Calculated properties

* AlF3 (aluminum fluoride), struck F lattice atom, α-AlF3, 2 Al neighbours, 176-atom supercell at 0 K, PKA ≈3° off a bond axis pointing away from that neighbour, 29° from the closest bond direction, 57° from c, impact parameter 0.8 Å with the F atom 5.0 Å ahead, single trajectory at E_PKA = 39.1 eV: PBEsol on r2SCAN geometries (remark: not checked against measurements) maximum potential energy along the trajectory relative to the perfect crystal 26.80 eV
* SiO2 (silica), struck Si lattice atom, α-quartz phase, one run, 35.7 eV primary knock-on atom with 4 bonds to O, 180 atoms, T = 0 K, initial velocity along [0.27 -1 0.73 -0.64] at 49° to one of its bond vectors, aimed 1.2 Å off the O atom 3.3 Å ahead: r2SCAN molecular dynamics E_pot(t = 414.07 fs) − E_pot(perfect crystal) 11.83 eV